- PdAu2Sn4 (R-3m): SevenNet-0 (machine-learned potential) (remark: doubtful: it relaxed to a cell whose proportions differ from the given one's by over 8%) bulk modulus 64 GPa
- MgCd₃S₃Te (P3m1): DFT-PBEsol bulk modulus 53 GPa